## SrCr10O15 (Cmce)
r2SCAN+U results
D_calc: 5.16 g/cm^3
E_hull (compound itself excluded from the hull): 65 meV atom⁻¹

## Zr12Al8N3 (R32)
r2SCAN results
volume per atom: 17.6 Å³ per atom

## MgZnSeS (P3m1), Cr on Mg's site
the study of a defect in HSE06 (with r2SCAN's lattice and size correction) results
HSE06 donor ionization energy: 2.59 eV
acceptor transition level of the defect above the valence band maximum (HSE06): 2.46 eV
depth of the deepest CTL from the closest band edge (HSE06 hybrid functional): 0.61 eV

## Ta2MoIr (P42/mmc), (211) surface
r2SCAN results
surface energy γ: 2.89 J/m2

## Pb2Y2O7 (Fd-3m)
HSE06 results
computed Eg^dir: 2.32 eV
computed SOC-corrected band gap: 2.27 eV

## 2H-SiC (P63mc), interstitial Fe
the study of a defect (r2SCAN, against HSE06's band edges) results
formation energy of the defect with the Fermi level at mid-gap, under growth conditions that favour it: 5.66 eV
interstitial formation energy at mid-gap (elemental reference): 5.57 eV

## ZnGaAsS (Pca21)
HSE06+D3 results
formation energy from the elements: -0.65 eV per atom

## Hf5N2 (C2/c), (510) facet
r2SCAN results
remark: on (510), O next to Hf, H to N
r2SCAN energy of H2O fragments coadsorbed on neighboring sites: -2.19 eV

## YPd3S4 (Pm-3n), (211) surface
r2SCAN+rVV10 results
work function φ: 5.04 eV

## KCuPdS5 (P21/m)
r2SCAN+rVV10 results
formation energy from the elements: -0.54 eV per atom

## Pr3Sn (Pm-3m)
r2SCAN results
remark: 4f moments left out
total magnetic moment per atom: 0.00 μB per atom

## pyrite-type CdS2
DD-r2SCANH with spin-orbit coupling results
difference between the lowest direct and fundamental band gaps (E_dir − Eg) in DD-r2SCANH: 0.30 eV